DFT results

When the aqueous cleavage of the Si-O bond of Si(OH)2F-OH by acid hydrolysis with H3O⁺ (3 further explicit waters, etchant at 1 mol/L, associative path) is calculated with ωB97M-V/SMD//B3LYP-D4 (remark: this method missed its lab check; probably too high, as the hydronium must stay beside the bond), the electronic energy of the third intermediate relative to the separated reactants (adduct) is -24.4 kJ/mol, the electronic energy of the fourth transition state relative to the separated reactants (Si-O breaks) is -14.0 kJ/mol and the electronic energy of the product complex relative to the separated reactants is -42.8 kJ/mol.